Within DFT (PBEsol), Ga₃AlN₂Sb₂ (space group Pmm2) is found to have a lattice parameter a of 3.176 Å, a cell length b of 4.031 Å, a cell length c of 11.55 Å, a calculated density of 5.703 g/cc and a mean distance to the closest neighbouring atom of 2.146 Å.

GST-124 (space group R3m) was studied in rev-vdW-DF2, where its lattice parameter a equals 4.283 Å, its cell length c equals 41.19 Å, its calculated density equals 6.292 g/cc and its mean distance to the closest neighbouring atom equals 2.993 Å. In the lab, GeSb2Te4 (stable, layered, R-3m) shows a density of 6.467 g/cm³ (calculated from lattice parameters).

MgCd₂Se₃ (space group P2₁) (uniaxially strained by -1% along [010]) was studied in DFT (r2SCAN), where its lattice parameter a equals 4.324 Å, its cell length b equals 7.010 Å, its cell length c equals 11.25 Å, its calculated density equals 4.823 g/cc, its mean distance to the closest neighbouring atom equals 2.598 Å and its shortest Cd–neighbor distance in the first coordination shell equals 2.650 Å.

Within PBE+D3(BJ), TaNbW₂S₈ (space group Pmm2) (+3% isotropic strain within the (010) plane) is found to have a lattice parameter a of 3.328 Å, a cell length b of 11.88 Å, a cell length c of 5.776 Å, a calculated density of 6.531 g/cc, a mean distance to the closest neighbouring atom of 2.438 Å and a shortest Nb–neighbor distance in the first coordination shell of 2.466 Å.

Within DFT (PBEsol), NaYIr₅Ag₅ (space group Cmm2) (at 9 gigapascals) is found to have a lattice parameter a of 5.216 Å, a cell length b of 9.156 Å, a cell length c of 8.657 Å, a calculated density of 12.95 g/cc, a mean distance to the closest neighbouring atom of 2.608 Å and a shortest Na–neighbor distance in the first coordination shell of 2.726 Å.

Within DFT (PBE), V₃Al₉Sn (space group P6₃/mmc) is found to have a lattice parameter a of 7.785 Å and a cell length c of 8.261 Å.

BaZrGe2O7 (space group Imma) was studied in DFT (PBEsol), where its lattice parameter a equals 6.842 Å, its cell length b equals 7.235 Å, its cell length c equals 10.44 Å, its calculated density equals 6.246 g/cc and its mean distance to the closest neighbouring atom equals 1.984 Å.

MnFe₂Co₂ (space group Imm2) (uniaxially strained by -2% along [100]) was studied in DFT (PBEsol) (remark: doubtful), where its lattice parameter a equals 2.385 Å, its cell length b equals 3.478 Å, its cell length c equals 12.11 Å, its calculated density equals 9.408 g/cc, its mean distance to the closest neighbouring atom equals 2.385 Å and its shortest Co–neighbor distance in the first coordination shell equals 2.385 Å.

MoReS₂Se₂ (space group P6̄m2) (+1.6% isotropic strain within the (0001) plane) was studied in PBE+D3(BJ), where its lattice parameter a equals 3.203 Å, its cell length c equals 12.37 Å, its calculated density equals 7.616 g/cc, its mean distance to the closest neighbouring atom equals 2.473 Å, its shortest Se–neighbor distance in the first coordination shell equals 2.531 Å and its longest Se–X distance (X = first-shell neighbor) equals 2.531 Å.

InGa3Se3S (space group P3m1) (-2% biaxial strain in the (0001) plane) was studied in PBE+D3(BJ), where its lattice parameter a equals 3.712 Å, its cell length c equals 16.19 Å, its calculated density equals 5.096 g/cc, its mean distance to the closest neighbouring atom equals 2.471 Å, its shortest In–neighbor distance in the first coordination shell equals 2.596 Å and its longest In–X distance (X = first-shell neighbor) equals 2.613 Å.

Within DFT (PBEsol), K₂BaSnO₄ (space group C2/m) is found to have a lattice parameter a of 12.42 Å, a cell length b of 3.447 Å, a cell length c of 6.482 Å, a calculated density of 4.827 g/cc, a mean distance to the closest neighbouring atom of 2.306 Å and a lattice angle β of the conventional cell of 98.93 deg.

A free-standing 2D crystal of Ti₂S₃Se (uniaxially strained by -2% along a shortest lattice vector) was studied in DFT (LDA), where its lattice parameter a equals 3.224 Å, its cell length b equals 5.738 Å, its mean distance to the closest neighbouring atom equals 2.384 Å, its thickness between the outermost atoms equals 3.150 Å, its shortest Ti–neighbor distance in the first coordination shell equals 2.344 Å and its longest Ti–X distance (X = first-shell neighbor) equals 2.575 Å.

LaCrSn₄ (space group Pmma) was studied in DFT (PBE), where its lattice parameter a equals 8.530 Å, its cell length b equals 4.408 Å and its cell length c equals 8.108 Å.

In₄P₃As (space group R3̄m) (-0.8% isotropic strain within the (101̄0) plane) was studied in DFT (PBEsol), where its lattice parameter a equals 3.906 Å, its cell length c equals 37.96 Å, its calculated density equals 6.278 g/cc, its mean distance to the closest neighbouring atom equals 2.723 Å, its shortest P–neighbor distance in the first coordination shell equals 2.704 Å and its longest P–X distance (X = first-shell neighbor) equals 2.766 Å.

cubic lead(II) titanate (space group Pm3̄m) (at 8 gigapascals) was studied in DFT (r2SCAN), where its lattice parameter a equals 3.890 Å, its calculated density equals 8.551 g/cc, its mean distance to the closest neighbouring atom equals 2.106 Å, its shortest O–neighbor distance in the first coordination shell equals 1.945 Å, its longest O–X distance (X = first-shell neighbor) equals 1.945 Å and its volume strain ε_V equals -3.756 %. When PbTiO3 (P4mm) at ambient pressure is measured, the density is 7.72 g/cm³ (ceramic). When PbTiO3 (cubic perovskite, Pm-3m) at ambient pressure is measured, a = 3.964 Å (cubic phase).

Within DFT (PBEsol), PbZrO₂Se (space group P4/mmm) (at 10 gigapascals) is found to have a lattice parameter a of 4.063 Å, a cell length c of 5.195 Å, a calculated density of 7.929 g/cc, a mean distance to the closest neighbouring atom of 2.313 Å, a shortest O–neighbor distance in the first coordination shell of 2.031 Å and a longest O–X distance (X = first-shell neighbor) of 2.031 Å.